otherwise H-covered Si(001)-2×1, band of the antisymmetric Si-H stretch of SiH3 bonded to Ge (2 modes per cell) at the reacting site after the step Si2H6(g) → SiH3* + SiH3* (at the two atoms of one dimer (bare Si and bare Ge)), 2.4 nm² cell; rev-vdW-DF2 (remark: the product may have lower forms); mean harmonic wavenumber weighted by IR intensity: 2150 cm^-1